Relaxed structures from a DFT study of Mo on In's site next to a vacancy of In in In2O3 (Ia-3); on the In site with 6 O at a mean 2.18 Å and the In site with 6 O at a mean 2.19 Å

They can include metastable forms, forms that only their symmetry keeps from distorting, and reference structures, such as a clean host or a free molecule. Many lattices were held, and may come from another functional. Learned potentials proposed many of the starting structures, and made any amorphous part.

A supercell with the defect (62 In, 1 Mo and 96 O atoms, charge +1, net moment 1 μB), relaxed in HSE06:
159
Lattice="0 -10.157 -10.157 0 -10.157 10.157 -10.157 0 10.157" pbc="T T T"
In -2.22 -10.027 -7.555
In -0.014 -7.614 -7.268
O -0.982 -11.563 -6.434
O -1.426 -8.812 -5.917
In -2.521 -12.355 -5.094
O -1.415 -13.896 -4.108
O -3.744 -8.809 -4.089
O -4.098 -11.583 -3.744
O -0.956 -6.478 -3.716
O -1.342 -11.136 -3.648
In -2.183 -15.24 -2.539
In -2.882 -10.158 -2.544
In -2.181 -5.077 -2.54
In -0.076 -17.816 -2.226
In -5.021 -12.73 -2.218
O -6.398 -10.936 -1.638
O -3.719 -14.267 -1.42
O -1.354 -9.17 -1.423
O -0.952 -13.81 -1.336
O -4.105 -8.728 -1.333
O -0.955 -3.611 -1.315
O -1.425 -16.533 -0.973
O -3.689 -11.499 -0.979
O -1.416 -6.395 -0.957
In -0.006 -15.27 0.005
In -5.068 -15.236 0.006
In -2.531 -13.049 0.003
In 0 -10.156 -0.006
In -5.032 -10.126 0.026
In -2.522 -7.943 0.012
In -5.08 -5.077 0.003
In -0.005 -5.077 0.023
In -2.587 -2.916 -0.039
In -7.638 -12.381 0.109
O -6.521 -8.819 0.945
O -3.666 -16.59 0.957
O -1.434 -11.498 0.966
O -3.643 -6.407 0.973
O -1.586 -1.393 1.119
O -4.099 -13.819 1.341
O -5.984 -11.558 1.272
O -0.972 -8.746 1.345
O -4.117 -3.664 1.333
O -1.335 -14.272 1.429
O -3.727 -9.158 1.438
O -6.403 -6.048 1.433
O -1.345 -4.021 1.438
O -1.16 -18.744 1.49
O -8.712 -11.292 1.543
In -0.003 -12.703 2.185
In -5.073 -7.61 2.208
In -2.881 -15.267 2.525
In -7.3 -10.164 2.543
In -2.189 -10.161 2.54
In -2.878 -5.06 2.543
In -5.064 -12.7 2.872
In -0.013 -7.618 2.879
In -5.072 -2.537 2.869
O -3.721 -11.132 3.648
O -1.343 -6.043 3.638
O -4.116 -16.682 3.738
O -1.349 -16.187 3.687
O -6.414 -14.284 3.655
O -0.952 -11.578 3.745
O -8.823 -9.17 3.674
O -6.06 -8.744 3.714
O -4.106 -6.492 3.736
O -6.412 -4.111 3.654
O -3.734 -0.965 3.66
O -9.169 -13.842 3.766
O -3.651 -13.906 4.102
O -6.472 -11.521 4.094
O -1.424 -8.807 4.115
O -8.741 -6.4 4.107
O -3.659 -3.728 4.104
In -2.544 -17.416 5.098
In -5.073 -15.257 5.062
In 0 -15.219 5.072
In -7.6 -13.055 5.082
In -2.537 -12.364 5.069
In -10.142 -10.16 5.096
In -5.075 -10.157 5.071
In -0.024 -10.136 5.075
In -7.623 -7.957 5.078
In -2.554 -7.268 5.076
In -5.077 -5.089 5.075
In -0.002 -5.082 5.08
In -7.589 -2.883 5.069
In -5.072 -0.031 5.056
O -8.725 -11.521 6.047
O -3.671 -8.811 6.029
O -6.484 -16.683 6.074
O -1.418 -13.891 6.062
O -6.514 -6.409 6.053
O -6.045 -13.866 6.418
O -4.083 -11.58 6.416
O -9.176 -8.738 6.435
O -0.963 -6.513 6.386
O -6.043 -3.655 6.421
O -6.559 -19.551 6.539
O -3.727 -16.203 6.504
O -8.807 -14.299 6.53
O -1.286 -11.153 6.501
O -6.424 -9.188 6.487
O -3.736 -6.043 6.503
O -8.808 -4.016 6.485
In -5.049 -17.753 7.302
In -10.15 -12.701 7.278
In -0.019 -12.696 7.292
In -5.087 -7.614 7.28
In -7.283 -15.28 7.621
In -7.957 -10.155 7.616
In -2.874 -10.135 7.618
In -7.277 -5.043 7.623
In -5.085 -12.7 7.94
In -10.145 -7.61 7.962
O -1.415 -9.061 8.612
O -8.791 -1.514 8.564
O -8.81 -16.378 8.734
O -3.741 -14.284 8.714
O -6.425 -11.151 8.723
O -8.817 -6.016 8.726
O -8.327 -19.182 8.841
O -6.039 -16.66 8.823
O -9.185 -11.568 8.811
O -4.168 -8.745 8.818
O -6.063 -6.45 8.809
O -6.514 -13.917 9.173
O -3.652 -11.51 9.173
O -8.74 -8.802 9.186
O -6.469 -3.63 9.186
In -7.625 -12.369 10.146
In -5.099 -10.163 10.149
In -2.504 -8.001 10.148
In -7.585 -17.427 10.182
In -7.622 -7.263 10.154
O -8.737 -13.919 11.117
O -6.544 -8.818 11.141
O -8.731 -3.813 11.134
O -9.15 -16.682 11.487
O -6.069 -11.596 11.495
O -9.198 -6.519 11.503
O -8.827 -11.142 11.573
O -3.816 -9.217 11.584
O -6.424 -6.054 11.575
In -5.083 -7.635 12.338
In -10.087 -2.52 12.401
In -7.958 -15.234 12.698
In -7.289 -10.165 12.682
In -7.956 -5.109 12.709
O -8.831 -9.2 13.822
O -9.17 -13.779 13.903
O -6.067 -8.752 13.928
O -6.514 -11.51 14.258
O -8.74 -6.442 14.278
In -7.64 -7.988 15.216
O -8.585 -11.3 16.288
O -9.118 -8.828 16.649
Mo -7.894 -10.239 17.81
